DFT results

compound; space group; system; method; remark; result
single F atom on free-standing h-BN (monolayer), four-atom vacancy of one N and its three neighbours, 6 rim–H terminations; -; -; rev-vdW-DF2 on r²SCAN+rVV10 geometries; barely checked against measurements; "binding energy at the most stable site (relative to the free atom, positive if bound) 2.41 eV; energy relative to ½ F2, at its deepest site -1.23 eV; ΔE_trap at the deepest site (relative to a pristine-sheet adatom, negative if trapped) -0.33 eV"
one Br atom + pristine monolayer graphene (free-standing); -; -; r²SCAN+rVV10; "barely checked against measurements; may not be converged"; "binding energy at the most stable site (relative to the free atom, positive if bound) 0.74 eV; energy relative to ½ Br2, at its deepest site 0.41 eV"
V single atom on defective free-standing 1H-MoSe2 monolayer with a four-atom vacancy (1 Mo + 3 neighbouring Se) cut from the upper side; -; -; RPBE on r²SCAN+rVV10 geometries; the same calculation in r2SCAN+rVV10 missed its lab check; "binding energy at the most stable site, relative to the free atom (positive = bound) 5.64 eV; penetration transition-state energy vs. free atom -4.84 eV; ΔE_min (ref. adatom on pristine sheet) -4.08 eV; relative energy of the pass-through transition state (zero: adatom on pristine sheet) -3.28 eV"
hexagonal Ru; P63/mmc, No. 194; Ti_Ru + O_i defect complex, supercell of 96 sites, d_pair = 1.86 Å, no host neighbors in common, CN(O–Ru) = 3; PBEsol on rescaled r²SCAN geometries; not checked against measurements; Eb (positive if bound) 1.023 eV
cubic Cu; Fm-3m, No. 225; substitutional W-W pair on Cu sites, supercell with 108 lattice sites; r2SCAN; "this method missed its lab check on indium's pairs in Cu and Ag; the interaction reaches far, so further shells and periodic images may matter"; E_bind for the most energetically favourable geometry found (positive if bound) 1.054 eV
one Sr atom on a perfect, vacancy-free 1T-SnS2 ML sheet (freestanding); -; -; rev-vdW-DF2 on r²SCAN+rVV10 geometries; "the same calculation in r2SCAN+rVV10 missed its lab check; may not be converged; at its deepest site an atom of Sn is displaced; a lower state that displaces an atom of the sheet isn't counted"; binding energy at the most stable site, relative to the free atom (positive = bound) 3.67 eV
cubic Mo; Im-3m, No. 229; Al_Mo–P_Mo defect pair, 108-site supercell, 5.22 Å apart on lattice sites 5.23 Å apart, no shared host neighbours; r2SCAN; "this method missed its lab check on indium's pairs in Cu and Ag; may not be converged with the k-mesh"; Eb (positive if bound) 0.027 eV
Rh; Fm-3m; Al-H pair (Al on Rh's site and interstitial H), 108-site supercell, 3.30 Å apart, sharing 3 host neighbours, H beside 6 Rh; PBEsol on rescaled r²SCAN geometries; not checked against measurements; Eb (positive if bound) 0.052 eV
NiSi; Pnma; Al-C pair (Al on Si's site and C off-centre on a vacant Ni site), MnP type structure, 96-site supercell, 4.13 Å apart, on lattice sites 3.48 Å apart, sharing 1 host neighbour, C beside 4 Si and 1 Ni; RPBE on rescaled r²SCAN geometries; "not checked against measurements; may include binding to the vacancy beside C; the interaction reaches far, so further shells and periodic images may matter"; Eb (positive if bound) 0.090 eV
Al; Fm-3m; Cu-N pair (Cu on Al's site and interstitial N), 108-site supercell; PBEsol on rescaled r²SCAN geometries; "not checked against measurements; may not be converged with the k-mesh"; E_bind for the most energetically favourable geometry found (positive if bound) 0.012 eV
RuAl; Pm-3m; Ti-Ti pair (Ti on Al's site), CsCl type structure, 108-site supercell, 4.24 Å apart, on lattice sites 4.22 Å apart, sharing 2 host neighbours; PBEsol on rescaled r²SCAN geometries; not checked against measurements; Eb (positive if bound) -0.031 eV
one Si atom on free-standing monolayer h-BN with a four-atom hole (one N and its three neighbours) whose 6 rim atoms each carry one H; -; -; HSE06-D3(BJ) on r²SCAN+rVV10 geometries; barely checked against measurements; "binding energy at the most stable site (relative to the free atom, positive if bound) 0.94 eV; ΔE_trap at the deepest site (relative to a pristine-sheet adatom, negative if trapped) -0.16 eV"
one O atom on free-standing graphene with a single C vacancy whose 3 rim atoms are replaced by N; -; -; RPBE-D3(0) on r²SCAN+rVV10 geometries; barely checked against measurements; "binding energy at the most stable site (relative to the free atom, positive if bound) 2.96 eV; energy relative to ½ O2, at its deepest site -0.07 eV; ΔE_trap at the deepest site (relative to a pristine-sheet adatom, negative if trapped) -1.14 eV"
single H atom on freestanding graphene with one O-substituted nanopore (six-carbon ring removed, all 6 rim C atoms replaced); -; -; HSE06-D3(BJ) on r²SCAN+rVV10 geometries; barely checked against measurements; "binding energy at the most stable site (relative to the free atom, positive if bound) 1.49 eV; energy relative to ½ H2, at its deepest site 0.77 eV; ΔE_trap at the deepest site (relative to a pristine-sheet adatom, negative if trapped) -0.72 eV"
isolated Nb atom on substrate-free 1T-PtS2 single layer with a cross-layer S vacancy pair on nearest-neighbour top and bottom sites; -; -; RPBE on r²SCAN+rVV10 geometries; "the same calculation in r2SCAN+rVV10 missed its lab check; the empty opening is metastable; at its deepest site the atom has taken the place of one Pt, which it pushed off; a lower state that displaces an atom of the sheet isn't counted"; binding energy at the most stable site, relative to the free atom (positive = bound) 6.49 eV
one Se atom on suspended monolayer hexagonal BN with a tetravacancy of one B and its three bonded neighbours; -; -; RPBE-D3(0) on r²SCAN+rVV10 geometries; barely checked against measurements; "binding energy at the most stable site (relative to the free atom, positive if bound) 3.86 eV; ΔE_trap at the deepest site (relative to a pristine-sheet adatom, negative if trapped) -3.46 eV"
tetragonal Al2 Cu1; I4/mcm, No. 140; Si_Cu + C_i defect complex, θ phase, supercell of 96 sites, pair separation 3.83 Å, 1 common host neighbour, C coordinated by 4 Al; r2SCAN; "not checked against measurements; the lone Si has another site of nearly the same energy; may not be converged with the k-mesh"; Eb (positive if bound) -0.021 eV
isolated V atom on substrate-free 1T-PtS2 single layer with a cross-layer S vacancy pair on nearest-neighbour top and bottom sites; -; -; r²SCAN+rVV10; "this method missed its lab check; the empty opening is metastable; a lower state that displaces an atom of the sheet isn't counted"; "binding energy at the most stable site, relative to the free atom (positive = bound) 5.00 eV; formation energy at the most stable site, referenced to bulk V -0.08 eV"
one Pb atom on substrate-free graphene with a V6 hole (one C6 ring removed) and one F attached to each of its 6 rim atoms; -; -; r²SCAN+rVV10; "this method missed its lab check; a lower state that displaces an atom of the sheet isn't counted"; "binding energy at the most stable site, relative to the free atom (positive = bound) 0.52 eV; formation energy at the most stable site, referenced to bulk Pb 2.58 eV; ΔE_min (ref. adatom on pristine sheet) -0.05 eV"
single Ga atom on S-deficient freestanding monolayer 1T-SnS2, one S atom removed from the top surface; -; -; RPBE on r²SCAN+rVV10 geometries; "the same calculation in r2SCAN+rVV10 missed its lab check; a lower state that displaces an atom of the sheet isn't counted"; "binding energy at the most stable site, relative to the free atom (positive = bound) 2.18 eV; ΔE_min (ref. adatom on pristine sheet) -0.33 eV"
cubic Co; Fm-3m, No. 225; Mn-F complex (substitutional Mn and off-center substitutional F on two Co sites), supercell with 108 lattice sites; PBEsol on rescaled r²SCAN geometries; "the same calculation in r2SCAN missed its lab check on indium's pairs in Cu and Ag; may include binding to the vacancy beside F"; E_bind for the most energetically favourable geometry found (positive if bound) 0.270 eV
isolated O atom on unsupported monolayer WSe2 (1H phase) with one upper-surface Se vacancy; -; -; r²SCAN+rVV10; "barely checked against measurements; a lower site may be missing"; "binding energy at the most stable site (relative to the free atom, positive if bound) 7.40 eV; energy relative to ½ O2, at its deepest site -4.60 eV; ΔE_trap at the deepest site (relative to a pristine-sheet adatom, negative if trapped) -5.03 eV"
isolated Zr atom on substrate-free 1T-ZrS2 single layer with a cross-layer S vacancy pair on nearest-neighbour top and bottom sites; -; -; RPBE on r²SCAN+rVV10 geometries; "the same calculation in r2SCAN+rVV10 missed its lab check; the empty opening is metastable"; "binding energy at the most stable site, relative to the free atom (positive = bound) 6.04 eV; penetration transition-state energy vs. free atom -3.54 eV; ΔE_min (ref. adatom on pristine sheet) -0.78 eV; relative energy of the pass-through transition state (zero: adatom on pristine sheet) 1.72 eV"